DFT-r2SCAN predicts that the (010) surface of RbY(SeO3)Cl2 (space group P-1) (ending in O over Cl) has an isotropic surface stress f (tensile positive) of 0.4 N/m.
DFT-HSE06 gives Ge interstitial migration in tetragonal tin(II) oxide (q=+2) a migration energy in the (0 0 1) plane of 0.79 eV.
r2SCAN+rVV10 with HSE06 band edges gives a vanadium-for-Nb substitution in NbCu2AgSe4 (space group P-42m) an E_ZPL (hole capture, initial charge -1) of 1.68 eV, a dFC (hole capture, initial charge state -1) of 0.09 eV, an average phonon energy for hole capture in charge state -1 of 27 meV, a lower limit of the Huang-Rhys parameter for hole capture at q = -1 of 3.5, a classical barrier for nonradiative hole capture in charge state -1 of 6.69 eV and a luminescence band maximum for radiative capture of a hole by the defect with charge -1 of 1.58 eV.
r2SCAN with HSE06 band edges gives a Ti-for-Ta substitution (Ti_Ta) in barium metatantalate (BaTa2O6) (space group P-31m) a 300 K emission peak width (FWHM) for capture of a CBM electron by the 0 charge state of 0.80 eV.